According to CCSD(T)//ωB97X-D3(BJ), the gas-phase dissociation Si(NMe2)2(OH) → Si(NMe2)2 + OH (remark: not checked against measurements) has a bond dissociation energy at 0 K of 3.43 eV.
According to r²SCAN, a nearest-neighbor H_i–Y_La pair in hexagonal La2O3 (P-3m1, No. 164) (charge -1, Cs symmetry, atom: the defect's H, with 6 O and 6 La as neighbours) has a largest principal self-force constant with all other atoms frozen of 3.60 eV/Å², a second-largest eigenvalue of the single-atom Hessian (all other atoms frozen) of 3.30 eV/Å², a minimum principal value of the onsite force-constant tensor Φ_ii (all other atoms clamped) of 1.83 eV/Å² and a harmonic ZPE(H) − ZPE(D) of 47 meV.
At the HSE level, a nearest-neighbor Ga_In–C_O pair in cubic In2O3 (charge +3, spin 1/2, on the In site with 6 O at a mean 2.19 Å, about C1 symmetry, nucleus: In with 5 O at 2.08 to 2.29 Å, 6.24 Å from the atom with the most spin) (remark: probably depends on the cell's size; the isotropic part lacks core polarization) shows an isotropic part of the ¹¹⁵In hyperfine interaction of 251 MHz and a b(¹¹⁵In) (A∥ = a + 2b) of 1.72 MHz.
At the HSE level, the N_i defect in GaAl3P4 (P-43m, No. 215) (ordered alloy) (remark: a lower state may be missing; this method missed its lab check) shows a minimum stable charge q_min of -1 e.
According to PBE0-D3(BJ)/SMD//B3LYP-D4, the aqueous oxidation of the Si-H bond of Si(OH)-H on an edge of a ten-atom cage cut from silicon and capped with H, as on a (100) face (a cluster model of silicon) by H2O2 with F⁻ (microsolvated by 3 additional waters, 1 M etchant with its components preassociated, oxidation via a stepwise route) (remark: this method missed its lab check; the change with temperature is unreliable) has a log10 of the per-bond transition state theory rate in s⁻¹ at 80 °C with 1 M preformed etchant complex of -0.1.
At the r²SCAN level, the recoil ejection of AlF from the surface of HF-modified (3.6 nm⁻²) reconstructed a-Al2O3 surface with OH (outward-normal kick to the whole AlF group incl. shared ligands, 5 Al-O and 1 F-Al bonds to the surface, Al 3.63 Å below the highest atom, 1.11 nm² cell, 0 K) (remark: a learned potential made the glass; on a coarse k-mesh that may miss the band edges) shows a theoretical band-gap energy of the slab before the impulse is applied of 4.59 eV.
At the rev-vdW-DF2 level, the band of the O-H stretch of weakly hydrogen-bonded OH bonded to Si (the lower in wavenumber of 2 such; one mode per cell) at the reacting site after the step O-SiMe3* + [AlMe2(OiPr)]2 → O-Al2Me3(OiPr)2* + SiMe4 (earlier: SiMe3(NMe2) binds at O-H and loses NMe2 as HNMe2) on α-cristobalite SiO2(101) surface with 4.9 single silanol groups per nm² (cell area 1.6 nm²) (remark: not checked against measurements; the product may have lower forms) shows a surface-normal component of the infrared intensity per cell of 73 km/mol.
According to r²SCAN, oxygen vacancy (V_O) in amorphous indium antimony oxide with In:Sb = 5:1 (site-averaged, Fermi level at the conduction band minimum (n-type limit), ½O2 reference) (remark: a learned potential made the glass; not checked against measurements) has an E_form, charge state +2 of 2.18 eV.
According to r2SCAN on HSE06 geometries, a nearest-neighbor N_O–Al_Hf pair in ferroelectric orthorhombic HfO2 (charge +1, spin 1/2, on the O site with 3 Hf at a mean 2.10 Å, about C1 symmetry, nucleus: O with 3 Hf at 2.03 to 2.13 Å, 2.59 Å from the atom with the most spin) (remark: the electron may be partly the host's own; in a test radical the isotropic part was over 25% off the all-electron value) has an isotropic ¹⁷O hyperfine constant A_iso of -11.8 MHz and a ¹⁷O dipolar hyperfine coupling T (A∥ = a_iso + 2T) of -5.97 MHz.
According to r2SCAN+rVV10, diamond(111), with one H on each top C atom, after replacing 18.3 H per nm² by F (0.88 nm² surface cell) has a number of back bonds broken in the simulation cell of 0.
According to PBE0-D3(BJ)//ωB97X-D3(BJ), the gas-phase dissociative ionization e⁻ + SiCl(NMe2)3 → SiCl(NMe2)2 + NMe2⁺ (rearranged) + 2 e⁻ (remark: not checked against measurements) has a thermodynamic energy threshold E_thr at 0 K of 9.87 eV.
At the r2SCAN+rVV10//rev-vdW-DF2 level, C2H5/Ru(0001) with 4.9 C2H5 nm⁻² preadsorbed (surface cell area 1.02 nm²) (remark: the same calculation in rev-vdW-DF2 missed its lab check on clean surfaces; the layer has a lower arrangement that the search missed) shows a formation energy referenced to gas-phase CH4 and H2 of 1.13 eV and an adsorption energy penalty vs. the clean surface (positive = weaker binding) of 0.41 eV.
According to HSE06 on r2SCAN geometries, an O atom (neighbours In at 2.04 Å (which has 5 O), In at 2.07 Å (5 O), In at 2.15 Å (6 O); 2.74 Å from the defect) at an O vacancy holding one H (charge -1; as H on metal; the missing O was bonded to 3 In and 1 Zn; nearest metals In at 2.1 Å, In at 2.1 Å, Zn at 2.2 Å, In at 2.6 Å and Zn at 3.7 Å) in a-InGaZnO (In:Ga:Zn = 10:1:1) (remark: such values missed their lab check; a learned potential made the glass; it may ionize in a larger cell; metals trap two of the electrons, and in HSE06 such forms are almost never as stable as charge +1; the sign means little, as η is near 1) has a ¹⁷O C_Q of 4.75 MHz and an electric-field-gradient (EFG) asymmetry η of 0.98.
At the HSE level, F on C's site next to P on C's site in 4H-SiC (P63mc) (4H polytype, charge +1, spin 1/2, on the quasi-cubic site of C and the quasi-cubic site of C, about C1 symmetry, nucleus: Si with 2 C at 1.86 to 1.89 Å, 1 P at 2.24 Å and 1 Si at 2.48 Å, 3.19 Å from the atom with the most spin) (remark: rough, as it's sensitive to the k-mesh; the isotropic part lacks core polarization) shows an eigenvalue of A(²⁹Si) closest to zero of 0.81 MHz, a ²⁹Si principal hyperfine coupling constant (intermediate in magnitude) of 5.77 MHz and a silicon-29 hyperfine interaction along the principal axis of strongest coupling of -16.0 MHz.
According to HSE06 on r2SCAN geometries, an O atom (bonded to 4 Zn; 3.33 Å from the defect) at an O vacancy with one H 2.7 Å away (charge -1; as H on metal; the missing O was bonded to 4 Zn; the metals nearest to the vacant site are Zn at 1.6 Å, Zn at 1.7 Å, Zn at 1.7 Å, Zn at 2.8 Å and Zn at 3.1 Å) in amorphous In-Zn-O with In:Zn = 1:5 (remark: such values missed their lab check; a learned potential made the glass; metals trap two of the electrons, and in HSE06 such forms are almost never as stable as charge +1) has a ¹⁷O C_Q of 0.63 MHz.
At the LAK with a full core hole on r2SCAN geometries level, an O atom (of a hydroxyl; neighbours In at 2.11 Å (which has 5 O), In at 2.28 Å (6 O); H at 0.994 Å; 0.99 Å from the defect) at interstitial H (charge +1; as a hydroxyl; nearest metals Zn at 2.5 Å, In at 2.6 Å, In at 2.6 Å, Zn at 2.7 Å and In at 2.8 Å) in amorphous In-Zn oxide (In:Zn = 2:1) (1 eV broadening, energy scale calibrated to ZnO's measured peak) (remark: not checked against measurements; a learned potential made the glass) shows a σ_peak (O K-edge absorption, 1st of 2 peaks) of 0.64 Mb and an O K-edge absorption cross section at the 2nd of 2 peaks of 1.60 Mb.
According to r2SCAN+rVV10, polar orthorhombic Hf0.5Zr0.5O2 whose cation sites are 6.25% Gd and 3.12% Ti, with 1.56% of the O sites vacant to compensate (no applied stress, one SQS realization with cell contents Zr15Hf14Gd2TiO63) has a density ρ of 8.019 g/cc and an effective phonon frequency of the polar modes of 291 cm^-1.
According to r²SCAN, polar orthorhombic ZrO2 (space group 29) with cation-site In at 6.25% and compensating O vacancies on 1.56% of the O sublattice (epitaxially strained to the (001) plane of the polar phase at 0% biaxial strain, in its own lowest-energy orientation, single Zr30In2O63 SQS) (remark: not checked against measurements) has a shortest cell edge in the pseudocubic setting of 5.080 Å, a pseudocubic lattice parameter b_pc, with a_pc ≤ b_pc ≤ c_pc of 5.114 Å and a length of the longest pseudocubic cell edge of 5.285 Å.
According to r2SCAN+rVV10, adsorbed Fe cluster of size n = 3 on Ta(110) (lowest-energy structure lying parallel to the surface) has a shortest Fe-Fe bond length in the cluster of 2.50 Å, a shortest distance to a surface Ta atom of 2.42 Å, a net Bader charge of the cluster of -0.86 e, a net Hirshfeld spin moment of the cluster of 8.4 μ_B and an adhesion energy relative to the free cluster frozen in its supported geometry (positive = bound) of 9.84 eV.
At the BEEF-vdW on rev-vdW-DF2 geometries level, an ordered monolayer of the thiol C11H24OS (R-SH → RS* + ½ H2, R = 11-hydroxyundecyl) on pristine (111) facet of Al (areal density 3.63 nm⁻², 1-molecule supercell) (remark: not checked against measurements) shows a work function of the surface without the monolayer of 4.28 eV.
According to r2SCAN ΔSCF, a Ga atom (with a share of the trapped electrons; neighbours O at 1.84, 1.87 and 1.87 Å; nearest metal In at 2.60 Å; 3.5 Å from the defect) at an O vacancy holding one H (charge -1; as H on metal; the missing O was bonded to 4 In; nearest metals In at 2.2 Å, In at 2.3 Å, In at 2.5 Å, In at 2.6 Å and Ga at 3.5 Å) in a-InGaZnO (In:Ga:Zn = 3:1:1) (remark: not checked against measurements; a learned potential made the glass; it may ionize in a larger cell; metals trap two of the electrons, and in HSE06 such forms are almost never as stable as charge +1; without the cell's charged background, about 0.2 eV higher per unit of positive charge) has a Ga 2p XPS binding energy shift vs. the mean over Ga atoms in the defect-free film of -0.37 eV.
At the transition-state theory with Eckart tunneling on ωB97M-V//ωB97X-D3(BJ) level, the reaction of Al(CH3)ClI with HI to form AlClI2 and CH4 in the gas phase (remark: this method missed its lab check on rates) shows a decadic logarithm of the fraction of reactive collisions in the infinite-pressure limit at 100 °C of -8.8, a decadic logarithm of the fraction of reactive collisions in the infinite-pressure limit at 200 °C of -7.9, a decadic logarithm of the fraction of reactive collisions in the infinite-pressure limit at 300 °C of -7.3 and a decadic logarithm of the fraction of reactive collisions in the infinite-pressure limit at 400 °C of -6.9.
At the r²SCAN level, an O atom (bonded to 3 In and 1 Zn; 3.38 Å from the defect) at an O vacancy (charge 0; the missing O was bonded to 2 In and 2 Zn; nearest metals Zn at 1.6 Å, Zn at 1.7 Å, In at 2.0 Å, In at 2.3 Å and Ga at 3.3 Å) in a-InGaZnO (In:Ga:Zn = 5:1:3) (remark: not checked against measurements; a learned potential made the glass; the structure isn't a minimum in HSE06; with the core hole its sign may differ) shows an O 1s BE shift (initial state only) vs. mean O BE of the defect-free film of -0.01 eV and an O 1s BE shift (initial state only, same atom, defective minus pristine) of 0.07 eV.
At the rev-vdW-DF2 level, the band of the symmetric Rh-Si stretch of SiH bonded to three Rh (one mode per cell) at the reacting site after the step SiH2Cl* → SiH2* + Cl* (earlier: SiH2Cl2 dissociates at its bond to Cl) on pristine Rh(111) slab (cell area 1.0 nm²) (remark: such values missed their lab check in r2SCAN+rVV10; the product may have lower forms) shows a harmonic normal-mode frequency of 425 cm^-1.
At the harmonic transition-state theory on optB88-vdW//rev-vdW-DF2 level, the reaction SiH3N(CH3)2* → N(CH3)2* + SiH3* on Si-terminated Mo3Si(110) precovered with 8.9 Si per nm² (1.35 nm² cell) (remark: the same calculation in rev-vdW-DF2 missed its lab check on clean surfaces' barriers; may be too fast, as any rise to the separated fragments isn't counted) shows a log10 of the forward rate constant in s⁻¹ at 200 °C of 11.0, a log10 of the forward rate constant in s⁻¹ at 300 °C of 11.3, a log10 of the forward rate constant in s⁻¹ at 400 °C of 11.5 and a log10 of the reactive sticking coefficient at 300 °C of -0.1.
According to r²SCAN, the O_i defect in HfZrO4 (Pc, No. 7) (total magnetic moment 1 μB for q = -1 and 0 μB for q = -2) (remark: one charge is never the lowest (negative U); the host also self-traps holes; from an extrapolated curve; such barriers missed their lab check, and real ones can be far lower) has a classical hole capture barrier at charge -2 from the configuration coordinate diagram of 0.00 eV and a Marcus barrier for hole capture in charge state -2 of 0.02 eV.
According to r2SCAN+rVV10, the band of the rock of CH3 bonded to N (the 2nd highest in wavenumber of 3 such; one mode per cell) at the reacting site before the step SiMe3* → SiMe2* + Me* (earlier: SiMe3(NMe2) dissociates at its bond to NMe2) on pristine Ir(111) slab (cell area 1.0 nm²) (remark: such values missed their lab check in r2SCAN+rVV10) has a harmonic normal-mode frequency of 1125 cm^-1 and a harmonic vibrational frequency upon H-to-D isotopic substitution of 920 cm^-1.
According to HISS, a nearest-neighbor Mn_i–B_Si pair in Si-I (total magnetic moment 5 μB for q = +1 and 4 μB for q = 0) (remark: such values missed their lab check) has a Franck–Condon relaxation energy in charge state +1 after a vertical transition from charge state 0 of 0.10 eV, a Huang–Rhys S of the final charge state +1 after a vertical transition at the geometry of charge state 0 of 3.3, an effective vibrational quantum ħΩ at charge +1 along the generalized coordinate Q between charge states +1 and 0 of 30 meV, a Franck–Condon relaxation energy in charge state 0 after a vertical transition from charge state +1 of 0.09 eV, a Huang–Rhys S of the final charge state 0 after a vertical transition at the geometry of charge state +1 of 3.0 and an effective vibrational quantum ħΩ at charge 0 along the generalized coordinate Q between charge states +1 and 0 of 30 meV.
According to RPBE on r2SCAN geometries, lanthanum diffusing by the vacancy mechanism in HfN (Fm-3m, No. 225) (replacing hafnium, with a hafnium-site vacancy as its partner) (remark: the same calculation in r2SCAN missed its lab check) has a diffusion activation energy at constant vacancy concentration of 4.12 eV.
According to PBEsol ΔSCF on r2SCAN+rVV10 geometries, a surface O atom (bonded to H, and to Zr of the adsorbate; donating an H bond to Cl; level with the adsorbate-free surface's top heavy atom) beside reacted ZrCl4 (split into Cl3HOZr (with OH from the slab, on O) and Cl (on Ge)) on germanium (100) surface (2×1) whose dimers each carry one hydrogen atom and one OH group, with all the groups on the same side of the row (adsorbate coverage of 0.78 per nm²) (remark: its lab check passed, but had no case like this; other products may be lower) has an E_B(O 1s) (adsorbate-free surface E_vac = 0, calibrated to one experimental line) of 535.97 eV.
At the HSE06 on r2SCAN geometries level, a Ga atom (with a share of the trapped electrons; neighbours O at 1.90, 1.94 and 2.16 Å; nearest metal Ga at 2.62 Å; 3.17 Å from the defect) at interstitial H (charge -1; as a hydroxyl; nearest metals Ga at 2.5 Å, In at 2.6 Å, Ga at 2.8 Å, In at 2.9 Å and Ga at 2.9 Å) in amorphous In-Ga-O with In:Ga = 1:2 (remark: such values missed their lab check; a learned potential made the glass; metals trap two of the electrons, and in HSE06 such forms are almost never as stable as charge +1; includes a lasting rearrangement of the glass) shows a C_Q(⁷¹Ga) of -37.9 MHz and an electric-field-gradient (EFG) asymmetry η of 0.76.
At the ωB97M-V//ωB97X-D3(BJ) level, gaseous Nb(O)HEt2 (name: diethylhydridooxoniobium) shows a Nb 4d character of the added electron's orbital after structural rearrangement of the anion of 85 %, a H 1s character of the added electron's orbital after structural rearrangement of the anion of 5 % and an RMS radius of the excess-electron orbital in the rearranged anion of 1.5 Å.